Within DFT-r2SCAN, Ti-on-Si substitution at the tetragonal-MoSi₂(110)/3C-SiC(111) coincidence interface, Si-terminated on the SiC side (substituting for Si 1.3 Å from the interface plane, one solute atom per 0.71 nm², matched at 4:9 surface cells, rotated by 0.1°, SiC strained by -2% and -2.3%) (remark: not checked against measurements; an idealized interface, with no sites tried inside the SiC) is found to have a segregation energy from substitutional solution in the MoSi₂ bulk (negative when the solute is bound) of -1.56 eV.
As replacing Si at the coincidence heterointerface of the tetragonal polymorph of MoSi₂, (110) face, and the Ta-terminated (0001) face of WC-prototype TaN (substituting on the most compressed Si site, one solute atom per 0.71 nm², matched at 4:9 surface cells, rotated by 0.1°, TaN strained by 2.8% and 2.5%) was studied in DFT-r2SCAN (remark: not checked against measurements; an idealized interface, with no sites tried inside the TaN), where its segregation energy from substitutional solution in the MoSi₂ bulk (negative when the solute is bound) equals 0.15 eV.
phosphorus substituted on an Si site at the coincidence interface of tetragonal MoSi₂(110) with TiN(001) (substituting for Si 1.4 Å from the interface plane, one solute atom per 1.06 nm², matched at 6:12 surface cells, rotated by 1.7°, TiN strained by 2.7% and -3.8%) was studied in DFT-r2SCAN (remark: not checked against measurements; an idealized interface, with no sites tried inside the TiN), where its segregation energy from substitutional solution in the MoSi₂ bulk (negative when the solute is bound) equals -0.66 eV.
Within DFT-PBEsol, S substituting for Si at the (103)[010] symmetric tilt grain boundary in C11b MoSi2 (one solute atom per 0.99 nm²) (remark: not checked against measurements) is found to have a segregation energy at the most stable site, relative to a substitutional site in bulk MoSi₂ (negative = favorable segregation) of -0.24 eV.